A C atom (in C3H11HfO6Ti; bonded to 3 H and O; one of 3 alike) of the adsorbed product of the step Hf-O-H* + Ti(OMe)4 → Hf-O-Ti(OMe)3* + MeOH (earlier: HfCl4 binds at O-H and loses Cl as HCl, then H2O replaces the grafted group's Cl with OH, releasing HCl (three times)) on α-cristobalite SiO2(101) with 4.9 single silanols per nm² (coverage 0.61 per nm²) was studied in r2SCAN ΔSCF on r2SCAN+rVV10 geometries (remark: not checked against measurements; the product may have lower forms), where its core-level C 1s binding-energy shift (relative to C bonded to 3 H and O in gaseous Ti(OMe)4) equals 0.63 eV, its initial-state part of the C 1s shift (relative to C bonded to 3 H and O in gaseous Ti(OMe)4) equals 1.06 eV and its final-state (screening) part of the C 1s shift (relative to C bonded to 3 H and O in gaseous Ti(OMe)4) equals -0.43 eV.